GeSi2O6 in C2
functional: DFT (r2SCAN)
remark: doubtful
hole mass (harmonic mean over directions): 3.272 m_e

NbMnP in Pnma, -3% uniaxial strain along [010]
functional: DFT-PBEsol
net moment: 0.38 μB/atom

K2FeF5 in C2/m
functional: DFT (r2SCAN)
net moment: 0.00 μB/atom

Mg3CO in Cmme
functional: DFT (LDA)
volume: 13.7 Å³/atom